ZrN (space group #194) / PBEsol / lowest optical phonon at the zone centre (negative if imaginary): 125.5 cm⁻¹